{"compound": "Ga12 Lu4 Pd1", "space_group": "Im-3m", "system": "after r2SCAN structural relaxation", "method": "LAK + Boltzmann transport with a constant mean free path", "remark": "the same calculation in r2SCAN missed its lab check", "ordinary Hall coefficient R_0 in the weak-field limit at 295 K (negative for electron-like carriers) [×10⁻¹⁰ m³/C]": -2.54}
{"compound": "Cs3 Cu8 Se6", "space_group": "C2/m", "system": "structure optimized with r2SCAN, axes chosen so that a > c > b", "method": "PBEsol + Boltzmann transport with a constant mean free path", "remark": "not checked against measurements", "transverse orbital magnetoresistance ratio averaged over three axes for field times mean free path of 100 T nm [%]": 2.8, "transverse orbital magnetoresistance ratio averaged over three axes for field times mean free path of 1000 T nm [%]": 66, "orbital magnetoresistance with field parallel to current (average of three axes, B times mean free path = 100 T nm) [%]": 2.4, "orbital magnetoresistance with field parallel to current (average of three axes, B times mean free path = 1000 T nm) [%]": 49}
{"compound": "subsurface interstitial N under the Al-terminated θ-CuAl2(001) surface", "system": "the most weakly bound atom of an adsorbed layer of 5.5 N atoms/nm² (4 per cell), with the others left on the surface, most stable site 2.15 to 4.3 Å deep", "method": "rev-vdW-DF2", "signed vertical distance of N above the clean slab's top atoms [Å]": -3.46, "shortest d(N–Al) [Å]": 1.89, "distance between N and its nearest N neighbour in the adsorbed layer [Å]": 4.51, "Bader effective charge of N [e]": -2.36}
{"compound": "gas-phase ion-pair formation e⁻ + Si(SiMe3)F2 → Si(SiMe3)F⁺ + F⁻ + e⁻", "method": "ωB97M-V//ωB97X-D3(BJ)", "remark": "not checked against measurements", "thermodynamic threshold energy at 0 K [eV]": 9.40}
{"compound": "one Hf atom on free-standing monolayer GaS with one S vacancy in the upper face", "method": "RPBE on r²SCAN+rVV10 geometries", "remark": "not checked against measurements; a trap on the path costs more to leave; from below, a trap on the path costs more to leave; assumes that the spin changes freely; leaving the opening costs more", "through-layer migration barrier for an atom landing on the upper face, relative to its landing site [eV]": 2.04, "penetration barrier from below, relative to the landing site [eV]": 0.18}
{"compound": "amorphous SiO2 between TiN(001) electrodes with 1.7 more O per nm²", "system": "O atom (bonded to 1 Si at 1.60 Å and 1 Ti at 1.88 Å with an angle of 142°; 1.9 Å into the amorphous SiO2 from the electrode's outer plane) in a stack", "method": "DFT-r2SCAN", "remark": "one small model of the interface", "ground-state Bader charge of O [e]": -1.48, "number of electrons gained by the core-ionized atom in bands within ~1 eV of E_F": -0.02}
{"compound": "N2/β-Si3N4(0001) with 6.0 NH2 and 6.0 NH per nm²", "system": "associative (non-dissociative) adsorption at 0.67 nm⁻²", "method": "r²SCAN+rVV10", "shortest intermolecular-type (nonbonded) N···N distance, adsorbed species to surface [Å]": 3.27, "largest Δd(N-N) on adsorption [Å]": 0.001}
{"compound": "initial intermediate in the rupture of the Si-N bond of SiF3-NH2, a molecular model of silicon nitride, by the HF2⁻ anion in water", "system": "3 further explicit waters, etchant at 1 mol/L, associative path; at this point: adduct", "method": "B3LYP-D4/C-PCM", "Si-N bond distance (bond to the leaving group) [Å]": 1.724}